Computed values

* Hf$_4$NbN$_4$ (space group I4/m, No. 87): HSEsol calculated E$_g$ 0.00 eV
* RuPdGaAl (space group F-43m), Zn substituting for Ga, 1 in 8: OFR2 density of states N(E) averaged over approximately E$_F$ ± 0.4 eV 0.322 states/eV per atom